r2SCAN run on behierite (BTaO4) finished: lowest Γ-point phonon frequency excluding acoustic modes (imaginary reported as negative) = 162.1 cm⁻¹, ε∞ (isotropic average) = 4.782, mean long-wavelength refractive index = 2.187, extraordinary minus ordinary refractive index = 0.005
PBEsol run on α-silicon nitride, -1.5% biaxial strain in the (11-20) plane, other dimensions held finished: conduction-band effective mass = 0.66 m₀; vs observed: Si3N4 (amorphous): electron mass = 0.5 m_e (film, approximate value)
PBE run on Ni2Pd2SiGe3 (Pm), -2% biaxial strain in the (001) plane finished: electronic density of states near the Fermi level (within about 0.2 eV) = 0.348 states/eV per atom, energy relative to the unstrained structure = 7.348 meV/atom, average in-plane stress (tensile positive) = -3.791 GPa
PBE run on TiCrCo4 (F-43m), -2.25% biaxial strain in the (001) plane finished: electronic density of states near the Fermi level (within about 0.2 eV) = 1.428 states/eV per atom, spin polarization ratio near the Fermi energy = -13.54 %, maximum local spin moment = 2.294 Bohr magnetons, energy relative to the unstrained structure = 10.83 meV/atom, average in-plane stress (tensile positive) = -6.510 GPa
PBEsol run on Hf3S4Se2, free-standing 2D crystal finished: avg. NN distance rNN = 2.549 Å, vertical distance between the top and bottom atoms = 3.053 Å, a = 3.632 Å, unit-cell parameter b = 18.84 Å, average nearest-neighbor distance at the 6-coordinate Hf site = 2.569 Å
MACE-MPA-0 (machine-learned potential) run on ZrY2PbO6 (R32) finished: heat of formation = -2.9 eV atom⁻¹
PBE+D3(BJ) run on Na2CuF4 (P21/c) (remark: doubtful) finished: mh* (harmonic average over directions) = 7.001 m₀
r2SCAN run on Sc2Se2Te, free-standing 2D crystal, +1.2% biaxial strain in its plane (remark: without LO-TO splitting) finished: ω_max(Γ) = 266 cm⁻¹